First-principles data

Formula  System  Functional  Remark  Result
Langmuir-Hinshelwood step O* + C5H5* → OH* + cyclo[CCHCHCHCH]* on the (111) facet of Ir  -  r2SCAN+rVV10//rev-vdW-DF2  not checked against measurements  reaction energy (each species adsorbed separately) 0.85 eV
otherwise H-covered Si(001)-2×1  reaction GeH2(g) → GeH2* (addition to dangling bonds; the Ge atom bridges the two sites) at the two atoms of one dimer (bare Ge and bare Ge), 2.36 nm² cell  RPBE//r2SCAN+rVV10  not checked against measurements  reaction energy (from the separated reactants to the product) -1.90 eV
CCCC(ads) → CCC(ads) + C(ads) on Si-terminated NbSi₂(10-12)  -  r2SCAN+rVV10//rev-vdW-DF2  not checked against measurements; the surface itself rearranges  reaction energy (each species adsorbed separately) 0.53 eV
glassy SiO₂  reaction Si-O + HCl → Si-Cl + H-O of one molecule with one Si-O bond, for one representative 1.62 Å Si–O bond, attacked Si coordinated by 4 O, leaving O by 2 Si, Si–O–Si angle 140°  r2SCAN+rVV10  this method missed its lab check on reaction energies; a learned potential made the glass; the attacked bond doesn't fully break  reaction energy (from the free gas and the empty glass, negative if favourable) 1.16 eV
the reaction Ni(PF3)4* → Ni(PF3)3* + PF3* on Al/Ni-terminated NiAl(110) precovered with 4.9 Al(CH3) per nm²  1.64 nm² cell  RPBE//rev-vdW-DF2  this method puts whole depositions too far uphill  reaction energy (each species adsorbed separately) 0.86 eV
reaction RuO(Cp)* → RuO* + (Cp)* on Ru(10-15)  -  r2SCAN+rVV10//rev-vdW-DF2  this method puts whole depositions too far uphill  reaction energy (each species adsorbed separately) -0.45 eV
amorphous Al2O3 with 7.2 OH per nm²  reaction Ru(tmm)(CO)3 → Ru(tmm)(CO)2* + CO (Ru(tmm)(CO)3 = tricarbonyl(trimethylenemethane)ruthenium) at a full inhibitor layer of (dimethylamino)trimethylsilane (bound by SiMe3(NMe2) + H* → SiC3H9* + C2H7N; 2.7 per nm²), 1.11 nm² cell  ωB97M-V//r2SCAN+rVV10  not checked against measurements; one patch of a glass that a learned potential made; the slab has a lower form  reaction energy (from the separated reactants to the separated products) 1.63 eV
Si(001)-(2×1)-H surface, one Sb atom located just below the surface reaction site  reaction H* + H* → H2(g) (recombinative desorption) at neighbouring atoms of two dimers in one row (Si-H and Si-H), 2.36 nm² supercell  rev-vdW-DF2//r2SCAN+rVV10  not checked against measurements; its electronic state is in doubt  reaction energy (to the separated products) 1.12 eV; reaction energy (to the adsorbed products, before desorption) 1.08 eV; desorption energy of the gaseous product 0.04 eV
reaction H2* + Cl* → HCl* + H* on Rh(111) precovered with 6.0 I per nm²  supercell area of 1.01 nm²  optB88-vdW//rev-vdW-DF2  not checked against measurements  reaction energy (each species adsorbed separately) 0.30 eV
clean Si(001)-2×1 with −3.0% in-plane biaxial strain  reaction P (second layer) + Si (top layer) → P (top layer) + Si (second layer) (direct exchange between the top two layers; the two bonded atoms swap places directly, with no adatom or vacancy to help), 2.22 nm² supercell  HSE06-D3(BJ)//r2SCAN+rVV10  not checked against measurements  reaction energy -0.65 eV; reaction energy (to the product, at the best site found) -0.71 eV
amorphous MoO₃ with 4.1 OH/nm² (model of the native oxide on Mo)  reaction Ru(tmm)(CO)3 → Ru(tmm)(CO)2* + CO (Ru(tmm)(CO)3 = tricarbonyl(trimethylenemethane)ruthenium) at a full inhibitor layer of 3-hexyne (bound by hexyne + H* → C6H11*; 2.7 per nm²), less one molecule per cell,, surface cell area 1.46 nm²  rev-vdW-DF2//r2SCAN+rVV10  not checked against measurements; one patch of a glass that a learned potential made  reaction energy (from the separated reactants to the adsorbed products) 1.15 eV; reaction energy (from the separated reactants to the separated products) 1.01 eV
reaction Al(C₂H₅)₂* + RhCl₃* → Al(C₂H₅)₂Cl* + RhCl₂* on the Al/Rh-terminated RhAl(110) surface  -  rev-vdW-DF2  this method puts whole depositions too far uphill  reaction energy (each species adsorbed separately) -1.00 eV
dissociation of adsorbed MoOBr₄ into adsorbed MoBr₄ and O on Mo/N-terminated β-Mo₂N(001)  -  optB88-vdW//rev-vdW-DF2  this method puts whole depositions too far uphill  reaction energy (each species adsorbed separately) -0.48 eV
dissociation of adsorbed SiCl₃OC(CH₃)(CHC(CH₃)(O)) into adsorbed acetylacetonate (acac) and adsorbed SiCl₃ on the Ni/Si-terminated (111) surface of NiSi  acac: acetylacetonate  r2SCAN+rVV10//rev-vdW-DF2  not checked against measurements; a lower, chelated state may have been missed  reaction energy (each species adsorbed separately) -0.97 eV
CH₃C(O)CHCCH₂* + O* → CH₃C(O)CHCCH* + OH* on Mo(321)  -  rev-vdW-DF2  not checked against measurements  reaction energy (each species adsorbed separately) -0.08 eV
cleavage of surface-bound TiBr into adsorbed Ti and Br atoms on the Al-terminated (110) facet of γ-TiAl  -  rev-vdW-DF2  this method puts whole depositions too far uphill  reaction energy (each species adsorbed separately) 0.86 eV
fivefold-coordinated site on GaF₃(01-12)  ligand transfer F* + TiCl4 → Cl* + TiFCl3, which hands Cl to a top Ga atom (originally bonded to 5 F), 2.01 nm² supercell  rev-vdW-DF2//r2SCAN+rVV10  not checked against measurements; the ligand ends on another atom  reaction energy (from the separated reactants to the separated products) -0.44 eV; desorption energy of the gaseous product 0.26 eV
the reaction CNH* → NH* + C* on Sc/Si-terminated ScSi(010) (axes c < a < b)  -  rev-vdW-DF2  not checked against measurements; the program warned about an electronic state  reaction energy (each species adsorbed separately) 0.36 eV
the reaction CH2NH* → CH2* + NH* on Al-terminated Al3Ta(110)  -  rev-vdW-DF2  not checked against measurements  reaction energy (each species adsorbed separately) -0.89 eV
CH₃I* -> CH₃* + I* on δ-Ni₂Si(100) with Ni termination, in the b < a < c setting  -  RPBE//rev-vdW-DF2  not checked against measurements  reaction energy (each species adsorbed separately) -1.08 eV
dissociation of adsorbed MoOCl₂ into MoCl₂* and O* on Si-terminated Mo₅Si₃(110)  -  rev-vdW-DF2  this method puts whole depositions too far uphill  reaction energy (each species adsorbed separately) -0.67 eV
surface dissociation step CH₃N(CH₃)CH₂CN(CH₂)CH₃* + * → CH₃N(CH₃)CH₂CN(CH)CH₃* + H* on Al/Co-terminated CoAl(110)  -  RPBE//rev-vdW-DF2  not checked against measurements  reaction energy (each species adsorbed separately) -0.41 eV
CH₃CHC* + O* → CH₂CHC* + OH* on Co(0001)  -  rev-vdW-DF2  not checked against measurements  reaction energy (each species adsorbed separately) 0.25 eV
reaction Ta(N(CH3)2)5* → Ta(CH3NCH2)(N(CH3)2)4* + H* on N-terminated ε-TaN(10-11)  -  r2SCAN+rVV10//rev-vdW-DF2  this method puts whole depositions too far uphill  reaction energy (each species adsorbed separately) -1.44 eV